Task: estimate the r2SCAN result for Y<sub>2</sub>MgRh<sub>4</sub>Si<sub>3</sub> (P-4m2).
Answer: Y 4d contribution to N(E<sub>F</sub>) in states per eV per Y atom 0.96, Rh 4d contribution to N(E<sub>F</sub>) in states per eV per Rh atom 0.46 and Si 3p contribution to N(E<sub>F</sub>) in states per eV per Si atom 0.57

Q: What does r2SCAN give for Ti<sub>10</sub>MnSb<sub>5</sub> (I422)?
A: The Ti 3d contribution to N(E<sub>F</sub>) in states per eV per Ti atom is 0.97, the Mn 3d contribution to N(E<sub>F</sub>) in states per eV per Mn atom is 0.65, the Sb 5s contribution to N(E<sub>F</sub>) in states per eV per Sb atom is 0.008 and the Sb 5p contribution to N(E<sub>F</sub>) in states per eV per Sb atom is 0.064.

Q: What does r2SCAN give for Y<sub>4</sub>ZnIn<sub>3</sub> (P4/mmm)?
A: The Y 4d contribution to N(E<sub>F</sub>) in states per eV per Y atom is 0.77, the Zn 3d contribution to N(E<sub>F</sub>) in states per eV per Zn atom is 0.014, the In 5s contribution to N(E<sub>F</sub>) in states per eV per In atom is 0.031 and the In 5p contribution to N(E<sub>F</sub>) in states per eV per In atom is 0.16.

Task: estimate the r2SCAN result for Dy<sub>2</sub>Co<sub>3</sub>Si<sub>5</sub> (Ibam).
Answer: Dy 5d contribution to N(E<sub>F</sub>) in states per eV per Dy atom 0.46, Co 3d contribution to N(E<sub>F</sub>) in states per eV per Co atom 0.72 and Si 3p contribution to N(E<sub>F</sub>) in states per eV per Si atom 0.22

Task: estimate the r2SCAN result for Ta6Mo3Ir (P21/m).
Answer: Ta 5d contribution to N(E<sub>F</sub>) in states per eV per Ta atom 0.42, Mo 4d contribution to N(E<sub>F</sub>) in states per eV per Mo atom 0.47 and Ir 5d contribution to N(E<sub>F</sub>) in states per eV per Ir atom 0.29

Task: estimate the r2SCAN result for Mg<sub>9</sub>In<sub>4</sub> (I4/m).
Answer: In 5s contribution to N(E<sub>F</sub>) in states per eV per In atom 0.093 and In 5p contribution to N(E<sub>F</sub>) in states per eV per In atom 0.47

Task: estimate the r2SCAN result for La<sub>3</sub>RuGa (Pnma).
Answer: La 5d contribution to N(E<sub>F</sub>) in states per eV per La atom 0.60, La 4f contribution to N(E<sub>F</sub>) in states per eV per La atom 0.067, Ru 4d contribution to N(E<sub>F</sub>) in states per eV per Ru atom 0.31, Ga 4s contribution to N(E<sub>F</sub>) in states per eV per Ga atom 0.019 and Ga 4p contribution to N(E<sub>F</sub>) in states per eV per Ga atom 0.32

Q: What does r2SCAN give for FeNi<sub>2</sub>Pt<sub>6</sub> (P4<sub>2</sub>/mnm)?
A: The Fe 3d contribution to N(E<sub>F</sub>) in states per eV per Fe atom is 0.20, the Ni 3d contribution to N(E<sub>F</sub>) in states per eV per Ni atom is 0.81 and the Pt 5d contribution to N(E<sub>F</sub>) in states per eV per Pt atom is 0.49.

Q: What does r2SCAN give for La<sub>6</sub>Co<sub>2</sub>Ru (C2/m)?
A: The La 5d contribution to N(E<sub>F</sub>) in states per eV per La atom is 0.72, the La 4f contribution to N(E<sub>F</sub>) in states per eV per La atom is 0.066, the Co 3d contribution to N(E<sub>F</sub>) in states per eV per Co atom is 0.30 and the Ru 4d contribution to N(E<sub>F</sub>) in states per eV per Ru atom is 0.17.

Q: What does r2SCAN give for Pd2AgSb2 (C2/m)?
A: The Pd 4d contribution to N(E<sub>F</sub>) in states per eV per Pd atom is 0.23, the Ag 4d contribution to N(E<sub>F</sub>) in states per eV per Ag atom is 0.049, the Sb 5s contribution to N(E<sub>F</sub>) in states per eV per Sb atom is 0.057 and the Sb 5p contribution to N(E<sub>F</sub>) in states per eV per Sb atom is 0.44.

Q: What does r2SCAN give for ScCuZn<sub>2</sub> (Fm-3m)?
A: The Sc 3d contribution to N(E<sub>F</sub>) in states per eV per Sc atom is 0.84, the Cu 3d contribution to N(E<sub>F</sub>) in states per eV per Cu atom is 0.14 and the Zn 3d contribution to N(E<sub>F</sub>) in states per eV per Zn atom is 0.009.

Task: estimate the r2SCAN result for SrCoZn11 (C2/m).
Answer: Sr 4d contribution to N(E<sub>F</sub>) in states per eV per Sr atom 0.73, Co 3d contribution to N(E<sub>F</sub>) in states per eV per Co atom 0.68 and Zn 3d contribution to N(E<sub>F</sub>) in states per eV per Zn atom 0.007